DFT results

We ran BEEF-vdW on ScTe2 (Immm) and found that its density of electronic states g(E) within roughly 0.2 eV on either side of the Fermi level is 0.347 states/eV per atom.
When a (100) thin film of Ba$_{2}$Bi$_{2}$In$_{3}$ (~12 Å thick, indexed on the ordered crystal's axes, outermost Bi replaced by Pb) is calculated with DFT (r2SCAN), the work function is 2.93 eV.
When MgO$_{6}$RhSr$_{2}$ (I4/m, #87) is calculated with DFT (r2SCAN) (remark: not the ground state), the volume per atom is 12.2 Å³/atom.
We ran DFT (PBEsol) on AgErSi (P$\bar{6}$2m, #189) and found that its magnetic moment per atom is 0.90 μB/atom.
We ran hybrid DFT (HSE06) on the (100) surface of Al3PAs2 (C2) (11.9 Å film) and found that its specific surface energy is 0.89 J/m^2.
We ran DFT (r2SCAN) on the (110) surface of Ti4FeZn (P4/mmm) (8.3 Å film) (remark: doubtful: it includes the strain energy of another functional's geometry) and found that its specific surface energy is 2.04 J/m^2.
When Au$_{2}$Pd$_{6}$Zr (C2/m, #12) is calculated with DFT (PBEsol), the softest optical mode frequency at q = 0 (negative if unstable) is 73.66 1/cm.
We ran DFT (PBEsol) on the (100) surface of MnFe2Ni3 (P4/nmm) (3.5 Å film) and found that its magnetic moment per atom is 1.97 μB/atom.
We ran DFT (PBEsol) on the BaF$_{6}$Os(11$\bar{2}$0) surface (R$\bar{3}$, #148) (t$_{film}$ = 3.7 Å) and found that its maximum local spin moment is 1.121 Bohr magnetons.
When the CoSn$_{4}$(010) surface (Ccce, #68) (t$_{film}$ = 11.5 Å) is calculated with vdW-DF3-opt1, the work function is 4.39 eV.
We ran r²SCAN+rVV10 on Si$_\text{Ga}$ (site 3 of 7) in As$_{4}$Ga$_{7}$P$_{2}$Sb (R3m, #160) (substitution level 1/21) and found that its theoretical maximum bandgap in the neighbourhood of the Fermi energy is 0.796 eV and its theoretical occupied-unoccupied gap is 0.000 eV.
We ran r²SCAN+rVV10 on PbSe$_{2}$Sn (R3m, #160) and found that its volume per atom is 28.8 Å³/atom.
When Bi$_{2}$CaO$_{6}$Ru (R3, #146) is calculated with PBEsol+DMFT, the maximum long-time d-shell magnetic moment in the paramagnetic phase is 1.710 Bohr magnetons and the largest equal-time local magnetic moment of any d shell is 2.050 Bohr magnetons.
We ran MS-PBEl on Cu$_{4}$Ge$_{2}$Zr$_{3}$ (P31m, #157) and found that its density of electronic states g(E) within roughly 0.4 eV on either side of the Fermi level is 0.369 states/eV per atom.
When the Al$_{3}$Au$_{4}$(110) surface (I4/mmm, #139) (t$_{film}$ = 4.9 Å) is calculated with SCAN+rVV10, the work function is 4.94 eV.
We ran DFT (PBEsol) on FeGaPt$_{2}$ (I4/mmm, #139) and found that its compression modulus is 218 GPa.
When CoPdSb$_{4}$ (P2$_{1}$/c, #14) is calculated with DFT (r2SCAN), the theoretical electronic band gap is 0.00 eV.
We ran CAM-B3LYP on V$_\text{O}^{0}$ (next to 2 Ge and 1 Ti) in GeO$_{4}$Ti (Pmc2$_{1}$, #26) (supercell size: 24 atoms) and found that its theoretical maximum bandgap in the neighbourhood of the Fermi energy is 6.174 eV and its theoretical occupied-unoccupied gap is 6.174 eV.
We ran hybrid DFT (HSE06) on the CrRu$_{3}$(001) surface (Pmmn, #59) (t$_{film}$ = 13.8 Å) and found that its theoretical electronic band gap is 0.00 eV.
When Cu$_{2}$InS$_{4}$Tl (I$\bar{4}$, #82) is calculated with hybrid DFT (HSE06) (remark: doubtful), the theoretical maximum bandgap in the neighbourhood of the Fermi energy is 0.547 eV.
We ran DFT (r2SCAN) on O$_\text{i}^{0}$ in CuSb$_{5}$Ti$_{10}$ (C2, #5) (supercell size: 32 atoms) and found that its largest host-atom relaxation distance is 0.233 Å.
We ran DFT (PBEsol) on the Ba$_{2}$S$_{3}$Sr(010) surface (Immm, #71) (t$_{film}$ = 9.3 Å) and found that its CBM depth below vacuum is 2.23 eV.
When Cr$_\text{Mo}$ (next to 2 Mo, 4 Nb and 2 Ti) in Mo$_{5}$Nb$_{2}$Ti (I4/mmm, #139) (10% Cr substitution) is calculated with WC (remark: doubtful: the k-mesh, or the interpolation on it, may be too coarse), the density of electronic states g(E) within roughly 0.4 eV on either side of the Fermi level is 0.835 states/eV per atom.
We ran HISS+SOC on a neutral In-on-Cu antisite in CuInSiSe4 (I-4) (35-atom cell) and found that its theoretical maximum bandgap in the neighbourhood of the Fermi energy is 1.382 eV and its theoretical occupied-unoccupied gap is 1.282 eV.